(110) L21 HoAu2In surface, 4.9 Å film / PBEsol / surface energy 0.94 J/m^2
(10-10) Ti3Pd3Ge2Si surface in P-62m, no. 189, 22.6 Å film / HSE06 (remark: doubtful: it includes the strain energy of another functional's geometry) / surface energy 2.15 J/m^2
(10-10) Al3PAs2 surface in P6_3mc, no. 186, 10.3 Å film / r2SCAN+D3(BJ) / surface energy 0.95 J/m^2
(001) Zr2IrZn surface in P2_1/m, no. 11, 12.2 Å film / SG4 (remark: doubtful: it includes the strain energy of another functional's geometry) / surface energy 2.26 J/m^2